First-principles data

Calculations on S solute atom at the [001] symmetric tilt Σ5 (210) grain boundary in face-centred cubic Ir (site of lowest segregation energy, one solute atom per 0.83 nm²) with r2SCAN meta-GGA yield a shortest S-Ir distance from the solute of 2.21 Å, a Bader charge of the S solute of -0.23 e and a Voronoi volume of the S solute of 15.5 Å³.